- beta-molybdenum disilicide (P6<sub>2</sub>22), (0001) surface plane, 6.6 Å thick film: r2SCAN (remark: doubtful: it includes the strain energy of another functional's geometry) surface energy per unit area 2.15 J/m²
- SnPbZrTiO<sub>6</sub> (Pmm2): PBEsol V/N 13.5 Å^3/atom
- CdZnNbVO<sub>7</sub> (P1), aluminum substitutional on cadmium, site fraction 1/4: r2SCAN total spin magnetic moment of the cell 1 μ_B, maximum atom-resolved spin moment 0.682 μ_B
- Ba<sub>2</sub>FeNbO<sub>6</sub> (barium iron niobate) (P4/mmm): HSE06 (remark: not the ground state) maximum atom-resolved spin moment 4.232 μ_B
- TaNbN<sub>2</sub> (Imm2), (100) surface plane, 7.3 Å thick film: PBEsol surface energy per unit area 3.32 J/m²
- In<sub>3</sub>PAs<sub>2</sub> (P3m1), (11-20) surface plane, 4.3 Å thick film: LDA ionization potential 5.38 eV
- Ta<sub>2</sub>B (ditantalum boride) (I4/mcm): optB88-vdW electronic DOS in a window of about ±0.4 eV centered on the Fermi energy 0.452 states/eV per atom
- ZrTi<sub>3</sub>O<sub>8</sub> (P1), neutral lithium interstitial defect, supercell size: 24 atoms: PBEsol+U total spin magnetic moment of the cell 1 μ_B, maximum atom-resolved spin moment 0.309 μ_B
- Ni6CdHg2Pb3 (P-6m2): PET-OMat-S (machine-learned potential) bulk modulus B 91 GPa
- bcc molybdenum, (110) surface plane, 8.8 Å thick film: PET-OMat-S (machine-learned potential) surface energy per unit area 2.77 J/m² [experiment: Mo (bcc, Im-3m): mean surface energy = 2.2 J/m²]
- CdZnSeTe (R3m), (11-20) surface plane, 8.8 Å thick film: PBE electron affinity 4.05 eV
- monoclinic copper(II) fluoride (P2<sub>1</sub>/c), (001) surface plane, 4.7 Å thick film: RPBE electronic DOS in a window of about ±0.2 eV centered on the Fermi energy 1.042 states/eV per atom
- Ca3Ga8 (C2/m), Pb substituting for Ga (site 2 of 4), 1 in 24: r2SCAN electronic DOS in a window of about ±0.4 eV centered on the Fermi energy 0.281 states/eV per atom
- Sc<sub>2</sub>InGaO<sub>6</sub> (P-3m1), (10-10) surface plane, 5.8 Å thick film: PBEsol surface energy per unit area 0.97 J/m²
- Ga2AlN3 (P3m1), Hg substituting for Ga (site 2 of 2), 1 in 8: PBE total spin magnetic moment of the cell 0.999 μ_B, maximum atom-resolved spin moment 0.206 μ_B
- PtNi<sub>5</sub> (C2/m), (100) surface plane, 12.2 Å thick film: PBEsol mean nearest-neighbor separation 2.466 Å, z<sub>max</sub> − z<sub>min</sub> of the slab's atomic positions 10.28 Å, shortest nearest-neighbor distance 2.422 Å
- MgZnSe<sub>2</sub> (P3m1): PBE V/N 25.2 Å^3/atom
- TaMoS<sub>2</sub>Se<sub>2</sub> (P-6m2), chlorine substitutional on sulfur, site fraction 1/8: LDA electronic DOS in a window of about ±0.4 eV centered on the Fermi energy 0.294 states/eV per atom
- Ga<sub>3</sub>AlIn<sub>2</sub>N<sub>6</sub> (P31m): r2SCAN calculated direct band gap 1.655 eV
- CuAlH<sub>4</sub> (Cmmm), (100) surface plane, 8.8 Å thick film: PBE z<sub>max</sub> − z<sub>min</sub> of the slab's atomic positions 8.311 Å, shortest nearest-neighbor distance 1.676 Å
- Sr2MoRuO6 (I4/m), (100) surface, 5.6 Å film: PBE WF 4.19 eV
- WReS2Te2 (Pm), sheet, 2 layers: PBE+D3(BJ) electronic DOS in a window of about ±0.2 eV centered on the Fermi energy 0.427 states/eV per atom
- InVC<sub>2</sub> (P6<sub>3</sub>mc): PET-OMat-S (machine-learned potential) G<sub>VRH</sub> 41.22 GPa, Hill Young's modulus E<sub>H</sub> 112.0 GPa, c<sub>11</sub> 214.1 GPa, c<sub>12</sub> 128.5 GPa, c<sub>13</sub> 82.69 GPa, c<sub>33</sub> 186.9 GPa
- Mg<sub>2</sub>ZnO<sub>3</sub> (I4/mmm), lithium substitutional on magnesium, 25% Li doping, +1.6% biaxial strain in the (001) plane: r2SCAN total spin magnetic moment of the cell 1 μ_B, maximum atom-resolved spin moment 0.207 μ_B